Ti5ZnGa2 (I4/mmm)
functional: DFT-LDA
average DOS within approximately ±0.2 eV of the Fermi level: 0.971 states/eV per atom

CoRuCuAl2 (P4mm), strained +1.8% in shear between [001] and [100]
functional: r²SCAN+rVV10
average DOS within approximately ±0.2 eV of the Fermi level: 0.651 states/eV per atom
E_strain: 1.736 meV/atom
σ_shear: 2.532 GPa

Ta4Ni (I4/m)
functional: AM05
average DOS within approximately ±0.2 eV of the Fermi level: 1.090 states/eV per atom

URuGa5 (P4/mmm), strained +2.4% in shear between [110] and [001]
functional: v2-sregTM
remark: not the ground state; doubtful: the run may have ended in a false, metastable or unconverged electronic or spin state
average DOS within approximately ±0.2 eV of the Fermi level: 0.691 states/eV per atom
spin polarisation of the electronic states near the Fermi level: 19.49 %
largest atomic spin magnetic moment: 1.799 μB